Calculated properties

## PdRu3Sc4 in Cmmm, no. 65
TASK results
density of electronic states g(E) within roughly 0.2 eV on either side of the Fermi level: 0.442 states/eV per atom

## B2 RuTi in Pm-3m, no. 221
WC results
density of electronic states g(E) within roughly 0.2 eV on either side of the Fermi level: 0.266 states/eV per atom
average Fermi velocity: 6.784 10⁵ m/s

## MoPtGa in Cmmm, on the lattice of MoPtAl
HSE06 results
density of electronic states g(E) within roughly 0.2 eV on either side of the Fermi level: 0.259 states/eV per atom

## Zr2Pt6B in Fm-3m, on the lattice of V2Pt6B
WC results
density of electronic states g(E) within roughly 0.2 eV on either side of the Fermi level: 1.111 states/eV per atom

## Sn4AuCo2 in R-3m, no. 166, pressure: 2.5 GPa
OFR2 results
density of electronic states g(E) within roughly 0.2 eV on either side of the Fermi level: 0.496 states/eV per atom

## CrReO6 in P4/mmm
PBEsol results
density of electronic states g(E) within roughly 0.2 eV on either side of the Fermi level: 0.291 states/eV per atom

## SnB2MoO6 in R-3, no. 148
OFR2 results
density of electronic states g(E) within roughly 0.2 eV on either side of the Fermi level: 0.403 states/eV per atom
DOS spin polarization near E_F: 100 %
largest atomic spin magnetic moment: 1.741 μB

## Pt7Pd in Fm-3m, +2.25% biaxial strain in the (001) plane, other dimensions held
LDA results
density of electronic states g(E) within roughly 0.2 eV on either side of the Fermi level: 2.042 states/eV per atom

## rock-salt HgSe in Fm-3m, no. 225, rock-salt (B1) input geometry
OFR2 results
density of electronic states g(E) within roughly 0.2 eV on either side of the Fermi level: 0.527 states/eV per atom
average Fermi velocity: 6.191 10⁵ m/s

## GaMn2Mo in Fm-3m, no. 225
AM05 results
density of electronic states g(E) within roughly 0.2 eV on either side of the Fermi level: 0.846 states/eV per atom
average Fermi velocity: 2.203 10⁵ m/s
DOS spin polarization near E_F: -69.35 %
largest atomic spin magnetic moment: 0.598 μB

## Ir2MoCr in P2/m, no. 10
LDA results
density of electronic states g(E) within roughly 0.2 eV on either side of the Fermi level: 0.800 states/eV per atom

## Cu6ZnGa in P-6m2
r²SCAN results
density of electronic states g(E) within roughly 0.2 eV on either side of the Fermi level: 0.304 states/eV per atom

## TaRhPtZn in I-4m2
BLYP results
density of electronic states g(E) within roughly 0.2 eV on either side of the Fermi level: 0.397 states/eV per atom
average Fermi velocity: 3.174 10⁵ m/s

## Al4Pt2Mo2Ti in C222, no. 21, pressure: 4 GPa
r²SCAN results
density of electronic states g(E) within roughly 0.2 eV on either side of the Fermi level: 0.797 states/eV per atom

## Ba2Pt4GeSb3 in P-4m2, +1.6% biaxial strain in the (110) plane
PBEsol results
remark: doubtful
density of electronic states g(E) within roughly 0.2 eV on either side of the Fermi level: 0.577 states/eV per atom

## Ca2RhAlO6 in C2/m
OFR2 results
density of electronic states g(E) within roughly 0.2 eV on either side of the Fermi level: 0.447 states/eV per atom
DOS spin polarization near E_F: -35.65 %
largest atomic spin magnetic moment: 0.870 μB

## Al3Ni in Pmmm, no. 47
LDA results
density of electronic states g(E) within roughly 0.2 eV on either side of the Fermi level: 0.373 states/eV per atom
average Fermi velocity: 8.047 10⁵ m/s

## Zn2Mn2N in P4/mmm, no. 123, keeping the Mn2Cu2N lattice
HSE06 results
density of electronic states g(E) within roughly 0.2 eV on either side of the Fermi level: 0.194 states/eV per atom
DOS spin polarization near E_F: 6.14 %
largest atomic spin magnetic moment: 3.953 μB

## AlIrLu in P-62m, no. 189, -3.6% equibiaxial strain in (0001)
TM results
density of electronic states g(E) within roughly 0.2 eV on either side of the Fermi level: 0.771 states/eV per atom
average in-plane stress (tensile positive): -1.501 GPa

## Ni2Ta in Fd-3m, no. 227
PBEsol+SOC results
density of electronic states g(E) within roughly 0.2 eV on either side of the Fermi level: 1.435 states/eV per atom

## AlNi4Ca4 in C2/m, no. 12, +1.5% biaxial strain in (010), no Poisson relaxation
HSE06 results
density of electronic states g(E) within roughly 0.2 eV on either side of the Fermi level: 0.384 states/eV per atom
total energy per atom referenced to zero strain: 3.376 meV atom⁻¹
average in-plane stress (tensile positive): 1.669 GPa

## GaHgSe2 in I4/mcm, no. 140, pressure: 2 GPa
SCAN results
density of electronic states g(E) within roughly 0.2 eV on either side of the Fermi level: 0.431 states/eV per atom

## Pt7Zr in Fm-3m, no. 225
HSE06 results
density of electronic states g(E) within roughly 0.2 eV on either side of the Fermi level: 0.774 states/eV per atom

## GaIr2Fe4Ge in P-4m2, no. 115
WC results
density of electronic states g(E) within roughly 0.2 eV on either side of the Fermi level: 0.539 states/eV per atom
DOS spin polarization near E_F: -25.29 %
largest atomic spin magnetic moment: 2.812 μB